* tetragonal Mg₂CdZnO₄ [I4̄2m, no. 121], (100) surface, 11.8 Å slab: r2SCAN surface formation energy 2.57 J m-2
* orthorhombic TaW₃Mo₈ [Immm, no. 71], (001) surface, 9.4 Å slab: WC (remark: doubtful: it includes the strain energy of another functional's geometry) surface formation energy 3.77 J m-2